Calculated properties

transition-state theory on optB88-vdW//r2SCAN+rVV10 (no better than guessing on published processes) gives the initial uptake of tricarbonyl(trimethylenemethane)ruthenium after the inhibitor 3-hexyne (100 Pa; a layer with a one-molecule gap in each cell wherever it stays) on pristine W(110) compared to a-SiO2 with a surface OH density of 4.1 per nm² (precursor at 10 Pa) (remark: r2SCAN+rVV10 missed its lab check on sticking probabilities; first steps on ideal surfaces, not a film's selectivity; one patch of a glass that a learned potential made; the limits are for a further step that takes 1 s or no time; the reference surface relaxed to a lower form; the slab has a lower form; this approach missed its lab check on selectivity; uptake on W(110) is rough) a lower limit of log10 of the uptake-rate ratio W(110)/SiO2 at 250 °C of -0.8, a lower limit of log10 of the uptake-rate ratio W(110)/SiO2 at 350 °C of -0.9, an upper bound of log_10(r_W(110)/r_SiO2), r = uptake rate, at 250 °C of 1.4 and an upper bound of log_10(r_W(110)/r_SiO2), r = uptake rate, at 350 °C of 3.0.